{"compound": "InGaZnO4 (amorphous)", "system": "O atom (neighbours Ga at 1.91 Å (which has 5 O), In at 2.16 Å (4 O), In at 2.20 Å (5 O); 4.4 Å from the defect) at an O vacancy holding one H (charge 0; as H on metal; the missing O was bonded to 1 In, 1 Ga and 1 Zn; nearest metals Ga at 1.8 Å, Zn at 2.1 Å, In at 2.5 Å, Zn at 2.7 Å and Zn at 3.2 Å)", "method": "r2SCAN meta-GGA", "remark": "not checked against measurements; a learned potential made the glass; it may ionize in a larger cell; this form is never the stable one in HSE06", "¹⁷O isotropic hyperfine coupling constant [MHz]": -53.6, "principal ¹⁷O HFCC (smallest in magnitude) [MHz]": -40.3, "intermediate-magnitude principal value of the ¹⁷O hyperfine tensor [MHz]": -40.8, "¹⁷O hyperfine tensor eigenvalue of greatest magnitude [MHz]": -79.7}